| formula | symmetry | system | theory | remark | result |
|---|---|---|---|---|---|
| HfZrO4 | Pc | -1% biaxial strain in the (100) plane | LDA | doubtful | effective mass of electrons 1.46 m_0 |
| orthorhombic Zr₂TaMoSi₄ | Pmm2 | lattice parameters set to Ti₂TaMoSi₄ values | GGA-PBEsol | - | electronic DOS in a window of about ±0.2 eV centered on the Fermi energy 0.427 states/eV per atom |
| monoclinic HfTiRu₂O₈ | P2/m | - | RPBE | doubtful: it includes the strain energy of another functional's geometry | formation energy -1.8 eV atom⁻¹ |
| tetragonal K₂TaNbS₆ | P4/mmm | - | SevenNet-l3i5 (machine-learned potential) | - | bulk modulus B 75 GPa |